First-principles data

O15 Sr1 V10 (Cmce, #64), (001) slab | r2SCAN+U | adsorption energy of CO on a metal or metalloid ion -1.67 eV
Fe2 Ge3 O8 (P4₃2₁2, #96), (100) slab, on: cation | r2SCAN+U | adsorption energy of CO on a metal or metalloid ion -0.61 eV
O4 Ti1 V2 (Fd-3m, #227), (310) slab | r2SCAN+U | adsorption energy of CO on a metal or metalloid ion -1.94 eV
corundum-type Mg₄Ta₂O₉, (10-12) slab, on: cation | DFT-r2SCAN | adsorption energy of CO on a metal or metalloid ion -0.45 eV | adsorption energy of H2O on a metal or metalloid ion -1.22 eV | adsorption energy of CO on a metal or metalloid ion less that of H2O 0.77 eV
Ca2 O3 V1 (P-3m1, #164), (10-12) slab, on: cation, u: V 3 | r2SCAN+U with 3 eV on V | adsorption energy of CO on a metal or metalloid ion -0.77 eV
rutile germanium dioxide, (110) slab, on: cation | r2SCAN+U | adsorption energy of CO on a metal or metalloid ion -0.51 eV
V₂O₃ (vanadium sesquioxide) (Ibca, #73), (111) slab | r2SCAN+U | adsorption energy of CO on a metal or metalloid ion -0.73 eV
1:2 ordered perovskite barium magnesium tantalate, (01-11) slab, on: cation | DFT-r2SCAN | adsorption energy of CO on a metal or metalloid ion -0.64 eV
Mn1 O9 Sr3 Ti2 (P-3m1, #164), (01-12) slab | r2SCAN+U | adsorption energy of CO on a metal or metalloid ion -0.37 eV
Ge1 O9 V3 (Cc, #9), (010) slab | r2SCAN+U | adsorption energy of CO on a metal or metalloid ion -0.93 eV
Magnéli phase trivanadium pentoxide (P2/c, #13), (310) slab, on: cation | r2SCAN+U | adsorption energy of CO on a metal or metalloid ion -1.04 eV
Lu1 Mo1 O4 (C2/c, #15), (010) slab | r2SCAN+rVV10 | adsorption energy of CO on a metal or metalloid ion -0.52 eV
Cr1 O3 V1 (R3c, #161), (01-12) slab | r2SCAN+U | adsorption energy of CO on a metal or metalloid ion -0.92 eV
O4 Sn1 Ti1 (I4₁md, #109), (100) slab, on: cation | DFT-r2SCAN | adsorption energy of CO on a metal or metalloid ion -0.55 eV
Gd2 O15 W4 (P2₁/c, #14), (100) slab, on: cation | r2SCAN+U | adsorption energy of CO on a metal or metalloid ion -0.43 eV | adsorption energy of H2O on a metal or metalloid ion -1.02 eV | adsorption energy of CO on a metal or metalloid ion less that of H2O 0.59 eV
orthorhombic lutetium chromite, (100) slab, on: cation | r2SCAN+U | adsorption energy of CO on a metal or metalloid ion -0.73 eV
In3VO7 (P21/c), (211) surface, on: cation | r2SCAN+U | adsorption energy of CO on a metal or metalloid ion -0.61 eV | adsorption energy of H2O on a metal or metalloid ion -1.47 eV | adsorption energy of CO on a metal or metalloid ion less that of H2O 0.86 eV
srilankite ZrTi₂O₆, (110) slab, on: cation | DFT-r2SCAN | adsorption energy of CO on a metal or metalloid ion -0.60 eV
Y3VO6 (R-3), (01-12) surface, on: cation | r2SCAN+U | adsorption energy of CO on a metal or metalloid ion -0.67 eV
LiNiNbO4 (P4322), (100) surface, on: cation | r2SCAN+U | adsorption energy of CO on a metal or metalloid ion -0.54 eV
Ba1 O12 Sr3 Ti4 (P4/mmm, #123), (001) slab | DFT-r2SCAN | adsorption energy of CO on a metal or metalloid ion -0.48 eV
As2 Mn1 O6 (P-31m, #162), (0001) slab, on: cation | r2SCAN+U | adsorption energy of CO on a metal or metalloid ion -0.67 eV | adsorption energy of H2O on a metal or metalloid ion -1.24 eV | adsorption energy of CO on a metal or metalloid ion less that of H2O 0.57 eV
Bi1 Ni1 O4 (I4₁md, #109), (100) slab | r2SCAN+U | adsorption energy of CO on a metal or metalloid ion -0.35 eV
Fe7 O15 Ti3 (P-1, #2), (11-6) slab, on: cation | r2SCAN+U | adsorption energy of CO on a metal or metalloid ion -0.42 eV
Al1 Fe1 O5 Ti1 (Cmc2₁, #36), (110) slab | r2SCAN+U | adsorption energy of CO on a metal or metalloid ion -0.51 eV
FeTiO₃ (iron(II) titanate) (P-1, #2), (001) slab, on: cation | r2SCAN+U | adsorption energy of CO on a metal or metalloid ion -0.57 eV | adsorption energy of H2O on a metal or metalloid ion -0.77 eV | adsorption energy of CO on a metal or metalloid ion less that of H2O 0.20 eV
Gd6 O12 W1 (R-3, #148), (0001) slab | DFT-r2SCAN | adsorption energy of CO on a metal or metalloid ion -0.30 eV
O32 V1 Zr15 (P1, #1), (1-22) slab | r2SCAN+U | adsorption energy of CO on a metal or metalloid ion -0.46 eV